DFT results

At the r²SCAN level, Sr2CoN2O8 in No. 12 (at 4 GPa) (remark: doubtful: the cells may be in different spin or electronic states, so their differences needn't come from the stated change) shows a volume of 12.3 Å³ per atom.
At the SevenNet-0 (machine-learned potential) level, SnCdO2 in P21/m shows a volume of 17.3 Å³ per atom.
According to r²SCAN, Cr2Fe in Fmmm has a volume of 11.3 Å³ per atom.
At the BEEF-vdW level, SrCoPdO6 in No. 149 shows a volume of 13.7 Å³ per atom.